compound	symmetry	system	method	remark	result
Ge	P63/mmc	hexagonal-diamond structure, in tension along [0001], other stresses relaxed	DFT-r2SCAN	-	transverse strain ε_[2-1-10] under an applied tensile strain of 1% -0.1 %; transverse strain ε_[2-1-10] under an applied tensile strain of 2.5% -0.2 %; transverse strain ε_[2-1-10] under an applied tensile strain of 5% -0.4 %; transverse strain ε_[2-1-10] under an applied tensile strain of 7.5% -0.6 %; transverse strain ε_[2-1-10] under an applied tensile strain of 10% -0.7 %; transverse strain ε_[2-1-10] under an applied tensile strain of 12.5% -0.8 %
aluminum arsenide	F-43m	under uniaxial compression along [110], all other stress components relaxed	DFT-r2SCAN	-	lateral strain in the [001] direction at 12% axial compression 4.8 %
Ru	P63/mmc	ordered alloy with Sc on 1 of 16 Ru sites, neutral Ru15Sc cell of symmetry P-6m2, in tension along [0001], other stresses relaxed	DFT-r2SCAN	run without spin, though a magnetic state lies lower at the highest stress	strain perpendicular to both the pulling direction and [2-1-10] at 1% axial extension -0.2 %; strain perpendicular to both the pulling direction and [2-1-10] at 2.5% axial extension -0.6 %; strain perpendicular to both the pulling direction and [2-1-10] at 5% axial extension -1.1 %; strain perpendicular to both the pulling direction and [2-1-10] at 7.5% axial extension -1.5 %; strain perpendicular to both the pulling direction and [2-1-10] at 10% axial extension -1.9 %; strain perpendicular to both the pulling direction and [2-1-10] at 12.5% axial extension -2.4 %
zinc telluride	F-43m	stretched along [100], otherwise unconstrained	DFT-r2SCAN	-	transverse strain ε_[010] under an applied tensile strain of 1% -0.4 %; transverse strain ε_[010] under an applied tensile strain of 2.5% -0.9 %; transverse strain ε_[010] under an applied tensile strain of 5% -1.6 %; transverse strain ε_[010] under an applied tensile strain of 7.5% -2.4 %; transverse strain ε_[010] under an applied tensile strain of 10% -3.0 %; transverse strain ε_[010] under an applied tensile strain of 12.5% -3.6 %
zinc oxide	P63mc	wurtzite-type, compressed along [10-10] with transverse and shear stresses relaxed to zero	DFT-r2SCAN	-	transverse strain perpendicular to the loading direction and to [-12-10] at 0.8% compressive strain 0.2 %; transverse strain perpendicular to the loading direction and to [-12-10] at 2% compressive strain 0.5 %; transverse strain perpendicular to the loading direction and to [-12-10] at 4% compressive strain 1.0 %; transverse strain perpendicular to the loading direction and to [-12-10] at 6% compressive strain 1.3 %; transverse strain perpendicular to the loading direction and to [-12-10] at 8% compressive strain 1.4 %; transverse strain perpendicular to the loading direction and to [-12-10] at 10% compressive strain 1.5 %
gallium antimonide	F-43m	relaxed [111] tensile loading at a fixed hydrostatic pressure of 8 GPa, with the pressurized crystal as the stress and strain reference	DFT-r2SCAN	-	strain perpendicular to both the pulling direction and [1-10] at 1% axial extension -0.3 %; strain perpendicular to both the pulling direction and [1-10] at 2.5% axial extension -0.6 %; strain perpendicular to both the pulling direction and [1-10] at 5% axial extension -1.2 %; strain perpendicular to both the pulling direction and [1-10] at 7.5% axial extension -1.7 %; strain perpendicular to both the pulling direction and [1-10] at 10% axial extension -2.1 %; strain perpendicular to both the pulling direction and [1-10] at 12.5% axial extension -2.6 %
niobium nitride	Fm-3m	relaxed [111] tensile loading at a fixed hydrostatic pressure of 8 GPa, with the pressurized crystal as the stress and strain reference	DFT-r2SCAN	in r2SCAN the structure is unstable, or nearly so, even before it's strained	transverse strain ε_[1-10] under an applied tensile strain of 55% -9.9 %; transverse strain ε_[1-10] under an applied tensile strain of 57.5% -10.0 %; transverse strain ε_[1-10] under an applied tensile strain of 60% -10.2 %
gallium(II) sulfide	P63/mmc	β-GaS structure, uniaxial tensile stress along [0001]	r2SCAN+rVV10	the structure may change to another form before the highest stress	strain perpendicular to both the pulling direction and [2-1-10] at 4.4% axial extension -0.2 %; strain perpendicular to both the pulling direction and [2-1-10] at 5% axial extension -0.2 %; strain perpendicular to both the pulling direction and [2-1-10] at 5.6% axial extension -0.2 %; strain perpendicular to both the pulling direction and [2-1-10] at 6.2% axial extension -0.2 %; strain perpendicular to both the pulling direction and [2-1-10] at 6.7% axial extension -0.2 %; strain perpendicular to both the pulling direction and [2-1-10] at 7.5% axial extension -0.2 %
SnO2	P42/mnm	rutile-type structure, in tension along [100], other stresses relaxed	DFT-r2SCAN	-	strain perpendicular to both the pulling direction and [010] at 15% axial extension -2.2 %; strain perpendicular to both the pulling direction and [010] at 17.5% axial extension -2.5 %; strain perpendicular to both the pulling direction and [010] at 20% axial extension -2.9 %; strain perpendicular to both the pulling direction and [010] at 22.5% axial extension -3.2 %
copper dialuminide	I4/mcm	C16 structure, uniaxial tension along [110], all other stress components relaxed	DFT-r2SCAN	past the first instability in r2SCAN	transverse strain ε_[001] under an applied tensile strain of 5% -1.3 %; transverse strain ε_[001] under an applied tensile strain of 7.5% -1.4 %; transverse strain ε_[001] under an applied tensile strain of 10% -1.0 %; transverse strain ε_[001] under an applied tensile strain of 12.5% -0.7 %
copper	Fm-3m	ordered alloy with Li on 1 of 16 Cu sites, neutral Cu15Li cell with Im-3m symmetry, [110] tension, lateral contraction and shears free to relax	DFT-r2SCAN	-	strain perpendicular to both the pulling direction and [001] at 8.8% axial extension 2.3 %; strain perpendicular to both the pulling direction and [001] at 10% axial extension 2.9 %
gallium nitride	F-43m	stretched along [111], otherwise unconstrained	DFT-r2SCAN	-	strain perpendicular to both the pulling direction and [1-10] at 13.6% axial extension -1.2 %; strain perpendicular to both the pulling direction and [1-10] at 15% axial extension -1.2 %; strain perpendicular to both the pulling direction and [1-10] at 17.5% axial extension -0.9 %